DFT results

amorphous Ga-Zn mixed oxide with a molar Ga-to-Zn ratio of 5:1, Ga atom (neighbours O at 1.83, 1.85, 1.86 and 1.89 Å; nearest metal Zn at 3.12 Å; 2.65 Å from the defect) at interstitial H (charge 0; as unbonded H; nearest metals Zn at 2.4 Å, Ga at 2.6 Å, Ga at 2.7 Å, Ga at 2.7 Å and Ga at 2.8 Å); LAK on r2SCAN geometries (remark: a learned potential made the glass; this form is never the stable one in HSE06); N_s↑ − N_s↓ in the atom's PAW sphere -0.002 electrons; p-projected spin density integrated over the atomic PAW sphere -0.004 electrons; d-orbital spin population in the atom's PAW sphere -0.001 electrons
amorphous In-Ga mixed oxide with a molar In-to-Ga ratio of 1:5, Ga atom (neighbours O at 1.82, 1.85, 1.91 and 2.04 Å; nearest metal Ga at 2.98 Å; 4.96 Å from the defect) at an O vacancy holding one H (charge 0; as H on metal; the missing O was bonded to 3 Ga; nearest metals Ga at 1.9 Å, Ga at 1.9 Å, Ga at 2.5 Å, Ga at 3.3 Å and Ga at 3.5 Å); LAK on r2SCAN geometries (remark: a learned potential made the glass; this form is never the stable one in HSE06); N_s↑ − N_s↓ in the atom's PAW sphere 0.011 electrons; p-projected spin density integrated over the atomic PAW sphere 0.024 electrons; d-orbital spin population in the atom's PAW sphere 0.013 electrons
amorphous In-Ga-Zn oxide (In:Ga:Zn = 3:1:1), In atom (neighbours O at 2.06, 2.07, 2.12, 2.12 and 2.40 Å; nearest metal Ga at 3.17 Å; 3.98 Å from the defect) at an O vacancy with one H 2.4 Å away (charge 0; as H on metal; the missing O was bonded to 3 In and 1 Ga; the metals nearest to the vacant site are Ga at 1.6 Å, In at 2.3 Å, In at 2.5 Å, In at 3.6 Å and Ga at 3.8 Å); LAK on r2SCAN geometries (remark: a learned potential made the glass; it may ionize in a larger cell; this form is never the stable one in HSE06); N_s↑ − N_s↓ in the atom's PAW sphere 0.004 electrons; p-projected spin density integrated over the atomic PAW sphere 0.002 electrons; d-orbital spin population in the atom's PAW sphere 0.000 electrons
amorphous In-Zn mixed oxide with a molar In-to-Zn ratio of 1:5, O atom (neighbours Zn at 1.95 Å (which has 4 O), Zn at 1.96 Å (5 O), Zn at 1.99 Å (4 O), In at 2.15 Å (4 O); 3.33 Å from the defect) at an O vacancy holding one H (charge 0; as H on metal; the missing O was bonded to 2 In and 1 Zn; nearest metals Zn at 2.0 Å, In at 2.1 Å, In at 2.6 Å, Zn at 2.8 Å and Zn at 3.0 Å); LAK on r2SCAN geometries (remark: a learned potential made the glass; it may ionize in a larger cell; this form is never the stable one in HSE06); N_s↑ − N_s↓ in the atom's PAW sphere 0.003 electrons; p-projected spin density integrated over the atomic PAW sphere 0.036 electrons